Calculated properties

Al3Tc4 (space group I4/mmm) by r²SCAN => enthalpy of formation -0.4 eV/atom
Hf4ZrN4 (space group I4/m) by r²SCAN => enthalpy of formation -1.8 eV/atom